Calculated properties

When an O atom (bonded to 2 In and 1 Zn; 2.80 Å from the defect) at an O vacancy (charge +2; the missing O was bonded to 3 In; nearest metals In at 2.3 Å, In at 2.5 Å, In at 2.7 Å, In at 3.2 Å and Ga at 3.5 Å) in amorphous InGaZnO4 (cooled at 270 K/ps) is calculated with LAK on r²SCAN geometries (remark: such values missed their lab check; a learned potential made the glass), the nuclear quadrupole coupling constant C_Q of ¹⁷O is 2.86 MHz.